crystal	space group	method	result
MnSn2Cl6	P42/mnm	r2SCAN+U+rVV10 shifted to the HSE06 gap	refractive index perpendicular to the c axis at 589 nm 2.17; nc(589 nm) 2.18
Li3NdSe3	R-3	r2SCAN shifted to the HSE06 gap	refractive index perpendicular to the c axis at 589 nm 2.37; nc(589 nm) 2.42
Rb2FeO4	Pnma	r2SCAN+U shifted to the HSE06 gap	refractive index for 589 nm light polarised parallel to the a-axis 1.96; refractive index at 589 nm for light polarized along b 1.94; nc(589 nm) 1.93
MgNb2O6	P21/c	r2SCAN shifted to the HSE06 gap	refractive index at 589 nm for light polarized along b 2.12; principal refractive index at 589 nm (axis inclined 53° to c) 2.20; index of refraction at 23° to the a-axis for a wavelength of 589 nm 2.28
C12H8CuN8NiO4	C2/c	r2SCAN+rVV10 shifted to the HSE06 gap	index of refraction at 47° to the a-axis for a wavelength of 589 nm 1.53; principal refractive index at 589 nm (axis inclined 31° to c) 1.82; refractive index at 589 nm for light polarized along b 1.91
AgPuH2Cl8	P-1	r2SCAN+rVV10 shifted to the HSE06 gap	principal refractive index at 589 nm (axis inclined 3° to c) 0.99; refractive index at 589 nm in a direction 11° from the b axis 2.01; index of refraction at 13° to the a-axis for a wavelength of 589 nm 2.23
Ca3P2F	C2/c	r2SCAN shifted to the HSE06 gap	index of refraction at 40° to the a-axis for a wavelength of 589 nm 2.63; refractive index at 589 nm for light polarized along b 2.67; principal refractive index at 589 nm (axis inclined 50° to c) 2.95
NaCuGaF6	P-31c	r2SCAN shifted to the HSE06 gap	refractive index perpendicular to the c axis at 589 nm 1.42; nc(589 nm) 1.39
C8H12CuN6O4	P-1	r2SCAN+rVV10 shifted to the HSE06 gap	refractive index at 589 nm in a direction 39° from the b axis 1.65; principal refractive index at 589 nm (axis inclined 39° to c) 1.71; index of refraction at 15° to the a-axis for a wavelength of 589 nm 1.82
Mn2O(PO4)	P-1	r2SCAN+U shifted to the HSE06 gap	principal refractive index at 589 nm (axis inclined 16° to c) 1.80; index of refraction at 19° to the a-axis for a wavelength of 589 nm 2.36; refractive index at 589 nm in a direction 33° from the b axis 2.64
K2PdAs2Se6	P-3	r2SCAN+rVV10 shifted to the HSE06 gap	refractive index perpendicular to the c axis at 589 nm 4.28; nc(589 nm) 3.43
K2UAs2Se6	P-1	r2SCAN+rVV10 shifted to the HSE06 gap	principal refractive index at 589 nm (axis nearly normal to the ab plane) 2.32; index of refraction at 57° to the a-axis for a wavelength of 589 nm 2.75; refractive index at 589 nm in a direction 28° from the b axis 2.77
(SCl3)(AsF6)	P212121	r2SCAN+rVV10 shifted to the HSE06 gap	refractive index for 589 nm light polarised parallel to the a-axis 1.62; refractive index at 589 nm for light polarized along b 1.74; nc(589 nm) 1.72
C13H14O6	P-1	r2SCAN+rVV10 shifted to the HSE06 gap	index of refraction at 46° to the a-axis for a wavelength of 589 nm 1.49; refractive index at 589 nm in a direction 41° from the b axis 1.85; index of refraction at 44° to the a-axis for a wavelength of 589 nm 1.85
Cs2PoO3	P321	r2SCAN+rVV10 shifted to the HSE06 gap	refractive index perpendicular to the c axis at 589 nm 1.89; nc(589 nm) 1.80
C6H10O3N2·H2O	P1	r2SCAN+rVV10 shifted to the HSE06 gap	refractive index at 589 nm in a direction 46° from the b axis 1.52; refractive index at 589 nm in a direction 44° from the b axis 1.62; principal refractive index at 589 nm (axis inclined 42° to c) 1.75